According to r2SCAN+rVV10, the (0 1 0) facet of ordered Sb<sub>2</sub>Te<sub>1.5</sub>Se<sub>1.5</sub> [Cm] (remark: perhaps lowered by a distortion) has a surface energy of 0.4 J/m^2.

According to r2SCAN+rVV10, the (0 0 1) facet of HfSb<sub>5</sub>Se<sub>12</sub> [P-1] (slab: large) has an adsorption energy of CO calculated with this run's functional of -0.67 eV.

According to r2SCAN+U, Fe<sub>11</sub>Ti(PO<sub>4</sub>)<sub>8</sub> [P-1] has a bulk modulus K of 97 GPa.

At the r²SCAN level, Sc<sub>3</sub>GeN<sub>3</sub> [Cm] (non-spin-polarized) shows a crystallographic density D<sub>x</sub> of 4.40 g/cm3, a cohesive energy (E<sub>coh</sub>) of 5.96 eV atom⁻¹ and a total DOS at the Fermi energy of 0.105 per eV per atom.